First-principles data

crystal  case  method  remark  segregation energy from a substitutional site in bulk WSi2 (negative if bound) [eV]
substitutional Sb on Si sites at the (114)[1-10] symmetric tilt grain boundary of C11b-WSi$_2$  substitutional at a Si site 1.9 Å from the GB plane, one solute per 0.82 nm²  r2SCAN meta-GGA  not checked against measurements  -1.03